Computed values

amorphous HfO2 surface bearing 6.7 OH groups per nm², reaction [C4H9S]* + Y(MeCp)3 → MeCp* + [C4H9S]Y(MeCp)2 (Y(MeCp)3 = tris(methylcyclopentadienyl)yttrium) at a full inhibitor layer of butanethiol (bound by BuSH + OH* → C4H9S* + H2O; 3.3 per nm²), 1.19 nm² supercell, gas pressure 10 Pa by transition-state theory on HSE06-D3(BJ)//r2SCAN+rVV10 (remark: not checked against measurements; in the adsorbed product the ligand only bridges to the surface; one patch of a glass that a learned potential made; with estimated vibrations) => kB T² d ln k_des/dT for the gaseous product at 250 °C 1.46 eV, log10 of the desorption rate constant of the gaseous product in s⁻¹ at 250 °C 7.2
methyl-terminated amorphous SiO2 with residual OH (2.8 Si-CH3 and 1.4 OH per nm²), a model of SiOCH, reaction OH* + PhPO3H2 → C6H6O3P* + H2O (PhPO3H2 = phenylphosphonic acid), 1.45 nm² supercell, gas pressure 10 Pa by transition-state theory on rev-vdW-DF2//r2SCAN+rVV10 (remark: not checked against measurements; one patch of a glass that a learned potential made; the slab may have a lower form) => kB T² d ln k_des/dT for the gaseous product at 250 °C 0.32 eV, log10 of the desorption rate constant of the gaseous product in s⁻¹ at 250 °C 12.1